Simulation summary

rev-vdW-DF2 gives SiH3SiH2 adsorbed on Ru/Si-terminated CsCl-type RuSi(110) precovered with 2.1 tmm per nm² (0.97 nm² cell, tmm: trimethylenemethane) (remark: a bond is so stretched that an adsorbate may be little more than its pieces) a shortest Si–Ru bond length between adsorbate and surface of 2.39 Å, a shortest H–Ru bond length between adsorbate and surface of 1.70 Å and a maximum Si-H bond length within the adsorbate of 1.78 Å.